DFT results

orthorhombic HfSnO₄ (hafnium tin oxide) (Cmmm), (100) facet, 3.4 Å slab / PBE / work function: 6.13 eV
orthorhombic PtSi (001) surface, 5.9 Å slab / optB88-vdW / work function: 4.86 eV; vs experiment: PtSi (Pnma): work function = 5.4 eV (300 K)
NiSi (nickel silicide), film with its surfaces parallel to the (100) planes, around 8 angstroms thick, outermost silicon swapped out for aluminum / PBEsol / work function: 4.20 eV
Pt-Au-Cu compound Pt₃Au₂Cu, film with its surfaces parallel to the (100) planes, slab thickness of about 9 Å, indexed in the ordered cell, Au atoms nearest the surface replaced with Ag / PBE / work function: 4.79 eV
Ru, (0001) film, about 9 Å thick / PBE / work function: 5.01 eV
orthorhombic Pd-Sn compound PdSn₄ (110) surface (Ccce), 11.2 Å slab / WC / work function: 4.04 eV
monoclinic Cu-In compound CuIn₂ (010) surface (C2/m), 8.6 Å slab / PBEsol / work function: 4.08 eV
Mo-Pt compound MoPt, film with its surfaces parallel to the (100) planes, approximately 11 Å in thickness, {0001}-oriented in the parent hexagonal frame, cobalt in place of the outermost molybdenum / PBE / work function: 4.84 eV
MgAl₂Si₂ (magnesium aluminum silicide), film with its surfaces parallel to the (112̄0) planes, slab thickness of about 8 Å, indexed in the ordered cell, Al atoms nearest the surface replaced with Sn / PBE / work function: 4.13 eV
monoclinic BaNi₂As₂ (barium nickel arsenide) (C2/m), (001) facet, 11.7 Å slab / optB88-vdW / work function: 4.38 eV
C49 ZrSi₂ (001) surface, 3.7 Å slab / AM05 / work function: 3.98 eV; vs experiment: ZrSi2 (Cmcm): work function = 3.8 eV (298 K)
monoclinic Mn-Fe-Co compound Mn₂Fe₂Co (010) surface (Cm), 3.6 Å slab / r2SCAN (remark: doubtful) / work function: 3.88 eV
tetragonal Zr₂Si (zirconium silicide) (I4/mcm), (101) facet, 10.3 Å slab / LDA / work function: 3.59 eV
HfSnS2Se2 (Pm), sheet, 1 layer / vdW-DF-C09 (remark: doubtful) / work function: 6.20 eV
B2 RuAl (110) surface (Pm3̄m), 6.3 Å slab / PBE / work function: 4.70 eV
hexagonal In (101̄0) surface (P6₃/mmc), 11.6 Å slab / PBE+D3 / work function: 3.73 eV; vs experiment: In (phase not stated): work function = 4.12 eV (polycrystal or average over low-index faces)